Within HSE06 + a hydrogenic model with r2SCAN's band mass, Si on In's site in In3AlAs4 (P-43m) (an ordered alloy) (remark: spin-orbit coupling matters here, and is left out; this method missed its lab check) is found to have a transition level ε(1+/0) measured from the VBM of 1.04 eV and a transition level ε(1+/0) measured down from the CBM of 0.00 eV.
Cr on Ga's site in β-Ga2O3 (C2/m) (in its lowest form at each charge) was studied in HSE06 (remark: its two charges lie on unlike sites or axes; not checked against measurements), where its transition level ε(2+/1+) measured from the VBM equals 0.90 eV, its d(ET − EV)/dp, +2/+1 level equals -23 meV/GPa and its shift per unit pressure of the (+2/+1) trap depth measured from the conduction band edge, EC − ET equals 69 meV/GPa.
Within HSE06, a vacancy of As in free-standing monolayer arsenene (buckled honeycomb) (remark: such values missed their lab check) is found to have a transition level ε(0/1−) measured from the VBM of 1.72 eV, a transition level ε(0/1−) measured down from the CBM of 0.55 eV and a Fermi-level position of the 0/-1 charge-state transition, with the vacuum level as zero of -4.14 eV.
The Moᵢ defect in tetragonal perovskite lead titanate was studied in HSE06 (remark: a lower state may be missing; less sure for a partly filled d or f shell; an unsure finite-size correction; the host's gap is unsure; this method missed its lab check), where its transition level ε(6+/5+) measured from the VBM equals 0.68 eV and its transition level ε(6+/5+) measured down from the CBM equals 2.46 eV.
Within HSE06, the W(Ta) defect in ferroelectric lithium tantalate (remark: spin-orbit coupling matters here, and is left out; a less sure level; less sure for a partly filled d or f shell; the host's gap is unsure) is found to have a transition level ε(1+/0) measured from the VBM of 4.22 eV, a transition level ε(1+/0) measured down from the CBM of 1.26 eV, a transition level ε(0/1−) measured from the VBM of 4.50 eV, a transition level ε(0/1−) measured down from the CBM of 0.98 eV, a transition level ε(1−/2−) measured from the VBM of 4.80 eV and a transition level ε(1−/2−) measured down from the CBM of 0.68 eV.
Within dielectric-dependent range-separated hybrid r2SCAN, Os on Mo's site in free-standing monolayer 2H-MoSe2 (remark: such values missed their lab check) is found to have a transition level ε(2+/1+) measured from the VBM of 0.33 eV, a transition level ε(2+/1+) measured down from the CBM of 2.11 eV, a Fermi-level position of the +2/+1 charge-state transition, with the vacuum level as zero of -5.66 eV, a transition level ε(1+/0) measured from the VBM of 1.11 eV, a transition level ε(1+/0) measured down from the CBM of 1.33 eV and a Fermi-level position of the +1/0 charge-state transition, with the vacuum level as zero of -4.88 eV.
A vanadium atom occupying a La lattice site in hexagonal lanthanum oxide (P3̄m1, No. 164) (in its lowest form at each charge) was studied in DD-r2SCAN (remark: not checked against measurements), where its transition level ε(1+/0) measured from the VBM equals 3.26 eV, its d(ET − EV)/dp, +1/0 level equals -17 meV/GPa and its shift per unit pressure of the (+1/0) trap depth measured from the conduction band edge, EC − ET equals 21 meV/GPa.
A N(O)-C(O) pair in m-hafnium oxide (in its lowest form at each charge) was studied in HSE06 (remark: its two charges lie on unlike sites or axes; not checked against measurements), where its transition level ε(2+/1+) measured from the VBM equals 3.21 eV, its d(ET − EV)/dp, +2/+1 level equals -8 meV/GPa and its shift per unit pressure of the (+2/+1) trap depth measured from the conduction band edge, EC − ET equals 8 meV/GPa.
an adatom of O on free-standing monolayer WS2 (2H) under 2% biaxial compression was studied in dielectric-dependent range-separated hybrid r2SCAN (remark: such values missed their lab check), where its transition level ε(0/1−) measured from the VBM equals 2.94 eV, its transition level ε(0/1−) measured down from the CBM equals 0.18 eV and its Fermi-level position of the 0/-1 charge-state transition, with the vacuum level as zero equals -3.42 eV.
Mg_Mo defect in a free-standing 2H-MoTe₂ monolayer was studied in r2SCAN+rVV10 (remark: such values missed their lab check), where its transition level ε(1+/0) measured from the VBM equals -0.15 eV, its transition level ε(1+/0) measured down from the CBM equals 1.32 eV, its Fermi-level position of the +1/0 charge-state transition, with the vacuum level as zero equals -5.22 eV, its transition level ε(0/1−) measured from the VBM equals 0.48 eV, its transition level ε(0/1−) measured down from the CBM equals 0.69 eV and its Fermi-level position of the 0/-1 charge-state transition, with the vacuum level as zero equals -4.59 eV.
The Ge(Te) defect in trigonal tellurium was studied in r2SCAN+rVV10 with HSE06 band edges + a hydrogenic model with r2SCAN's band mass (remark: an unsure finite-size correction; not converged with the cell's size; spin-orbit coupling matters here, and is left out; this method missed its lab check), where its transition level ε(0/1−) measured from the VBM equals 0.00 eV and its transition level ε(0/1−) measured down from the CBM equals 0.61 eV.
Within r2SCAN+rVV10 with HSE06 band edges, Ir on W's site in 2H-WSe2 (P63/mmc) (remark: spin-orbit coupling matters here, and is left out; less sure for a partly filled d or f shell) is found to have a transition level ε(1+/0) measured from the VBM of 0.67 eV, a transition level ε(1+/0) measured down from the CBM of 0.83 eV, a transition level ε(0/1−) measured from the VBM of 0.92 eV and a transition level ε(0/1−) measured down from the CBM of 0.59 eV.
Within r2SCAN with HSE06 band edges, the Cr(Ti) defect in tetragonal barium titanate (P4mm, No. 99) (remark: the perfect host is probably unstable at 0 K; less sure for a partly filled d or f shell; a charge may not be stable; the host's gap is unsure; this method missed its lab check) is found to have a transition level ε(1+/0) measured from the VBM of 1.49 eV, a transition level ε(1+/0) measured down from the CBM of 1.82 eV, a transition level ε(0/1−) measured from the VBM of 1.57 eV and a transition level ε(0/1−) measured down from the CBM of 1.74 eV.
Within r2SCAN+rVV10 + SOC, C_P point defect in unsupported 1L black phosphorus (remark: depends on the cell's size; such values missed their lab check) is found to have a transition level ε(1+/0) measured from the VBM of -0.24 eV, a transition level ε(1+/0) measured down from the CBM of 1.27 eV and a Fermi-level position of the +1/0 charge-state transition, with the vacuum level as zero of -5.44 eV.
As_S in free-standing monolayer GaS was studied in r2SCAN+rVV10 (remark: such values missed their lab check), where its transition level ε(1+/0) measured from the VBM equals -0.09 eV, its transition level ε(1+/0) measured down from the CBM equals 2.90 eV, its Fermi-level position of the +1/0 charge-state transition, with the vacuum level as zero equals -6.58 eV, its transition level ε(0/1−) measured from the VBM equals 1.06 eV, its transition level ε(0/1−) measured down from the CBM equals 1.74 eV and its Fermi-level position of the 0/-1 charge-state transition, with the vacuum level as zero equals -5.43 eV.
An Er-on-Ge substitution in GeSi3 (P-4m2, No. 115) (alloy with an ordered atomic arrangement) was studied in DD-RSH-CAM (remark: may be too deep; a charge may not be stable; a less sure level; this method missed its lab check; 4f levels left out), where its transition level ε(1+/0) measured from the VBM equals 0.23 eV and its transition level ε(1+/0) measured down from the CBM equals 0.66 eV.
The Hᵢ defect in alpha-arsenic triselenide was studied in r2SCAN+rVV10 with HSE06 band edges (remark: a lower state may be missing), where its transition level ε(1+/1−) measured from the VBM equals 1.07 eV and its transition level ε(1+/1−) measured down from the CBM equals 0.93 eV.
Within DD-RSH-CAM, Nb on C's site in C (Fd-3m) (remark: less sure for a partly filled d or f shell) is found to have a transition level ε(1+/0) measured from the VBM of 2.63 eV and a transition level ε(1+/0) measured down from the CBM of 2.93 eV.
Within DD-RSH-CAM, interstitial B in MgO (Fm-3m) (remark: a lower state may be missing; a charge may not be stable; the host's gap may be too wide; this method missed its lab check) is found to have a transition level ε(2−/3−) measured from the VBM of 8.50 eV and a transition level ε(2−/3−) measured down from the CBM of 0.03 eV.
The Ta(Hf) defect in ordered Hf₀.₅Zr₀.₅O₂ (P2₁, No. 4) (an ordered alloy) was studied in G0W0@r2SCAN + r2SCAN relaxation energies (remark: spin-orbit coupling matters here, and is left out; less sure for a partly filled d or f shell; the host's gap may be too narrow; not converged with the cell's size; not checked against measurements), where its transition level ε(1+/0) measured from the VBM equals 4.81 eV.
Within r2SCAN+rVV10, Cl on S's site beside a vacancy of S across the layer in free-standing monolayer 2H-MoS₂ (remark: such values missed their lab check) is found to have a transition level ε(1+/0) measured from the VBM of 0.58 eV, a transition level ε(1+/0) measured down from the CBM of 1.19 eV, a Fermi-level position of the +1/0 charge-state transition, with the vacuum level as zero of -5.58 eV, a transition level ε(0/1−) measured from the VBM of 1.63 eV, a transition level ε(0/1−) measured down from the CBM of 0.14 eV and a Fermi-level position of the 0/-1 charge-state transition, with the vacuum level as zero of -4.53 eV.
Within r2SCAN, a Cuᵢ-B(Si) pair in α-quartz silica (P3₂21, No. 154) (in its lowest form at each charge) (remark: not checked against measurements) is found to have a transition level ε(1+/0) measured from the VBM of 1.93 eV, a d(ET − EV)/dp, +1/0 level of 28 meV/GPa and a shift per unit pressure of the (+1/0) trap depth measured from the conduction band edge, EC − ET of 66 meV/GPa.
Within HSE06, the Y(Al) defect in alpha-alumina (R3̄c, No. 167) (remark: the host's gap may be too narrow) is found to have a transition level ε(1+/0) measured from the VBM of 0.36 eV and a transition level ε(1+/0) measured down from the CBM of 7.75 eV.
a substitutional nitrogen impurity (N_O) in amorphous In-Ga-Zn-O of composition In:Ga:Zn = 3:2:1 (at an O site originally bonded to Ga at 1.98 Å, Ga at 2.11 Å, In at 2.12 Å, In at 2.19 Å) was studied in r2SCAN (remark: a learned potential made the glass; not checked against measurements, and a related check on crystals missed; one site in one model), where its transition level ε(1+/1−) measured from the VBM equals 0.45 eV.
Within HSE06, the P(In) defect in cubic indium phosphide (F4̄3m, No. 216) (in its lowest form at each charge) is found to have a transition level ε(2+/1+) measured from the VBM of 0.99 eV, a d(ET − EV)/dp, +2/+1 level of 17 meV/GPa and a shift per unit pressure of the (+2/+1) trap depth measured from the conduction band edge, EC − ET of 72 meV/GPa.
The Cuᵢ defect in 3C-silicon carbide was studied in DD-RSH-CAM + a hydrogenic model with r2SCAN's band mass (remark: a lower state may be missing; less sure for a partly filled d or f shell; this method missed its lab check), where its transition level ε(1+/0) measured from the VBM equals 2.40 eV and its transition level ε(1+/0) measured down from the CBM equals 0.04 eV.
A Hᵢ-V(Si) pair in diamond cubic silicon (Fd3̄m, No. 227) (net spin 0 μB at charge +1 and 1 μB at charge 0) was studied in HSE06, where its transition level ε(1+/0) measured from the VBM equals 0.19 eV and its transition level ε(1+/0) measured down from the CBM equals 0.95 eV.
The In(Ti) defect in anatase titanium dioxide was studied in DD-RSH-CAM (remark: this method missed its lab check), where its transition level ε(0/1−) measured from the VBM equals 1.73 eV and its transition level ε(0/1−) measured down from the CBM equals 2.93 eV.
Within HSE06, P on Ge's site next to P on Si's site in zinc-blende SiGe (F-43m) (an ordered alloy, in its lowest form at each charge) (remark: not checked against measurements) is found to have a transition level ε(1+/0) measured from the VBM of 0.49 eV, a d(ET − EV)/dp, +1/0 level of 10 meV/GPa and a shift per unit pressure of the (+1/0) trap depth measured from the conduction band edge, EC − ET of -27 meV/GPa.
Within r2SCAN with HSE06 band edges, the Ruᵢ defect in cubic boron phosphide (remark: a lower state may be missing; less sure for a partly filled d or f shell; a charge may not be stable; an unsure finite-size correction) is found to have a transition level ε(2+/1+) measured from the VBM of 0.12 eV and a transition level ε(2+/1+) measured down from the CBM of 1.84 eV.
Within HSE06, the Auᵢ defect in h-boron nitride (remark: a lower state may be missing; spin-orbit coupling matters here, and is left out; less sure for a partly filled d or f shell; the host's gap may be too narrow; this method missed its lab check) is found to have a transition level ε(1+/0) measured from the VBM of 3.40 eV, a transition level ε(1+/0) measured down from the CBM of 2.12 eV, a transition level ε(0/1−) measured from the VBM of 3.64 eV and a transition level ε(0/1−) measured down from the CBM of 1.87 eV.
Pb on In's site in free-standing monolayer InSe was studied in HSE06 (remark: such values missed their lab check), where its transition level ε(1+/0) measured from the VBM equals 1.25 eV, its transition level ε(1+/0) measured down from the CBM equals 1.01 eV, its Fermi-level position of the +1/0 charge-state transition, with the vacuum level as zero equals -5.18 eV, its transition level ε(0/1−) measured from the VBM equals 1.79 eV, its transition level ε(0/1−) measured down from the CBM equals 0.48 eV and its Fermi-level position of the 0/-1 charge-state transition, with the vacuum level as zero equals -4.64 eV.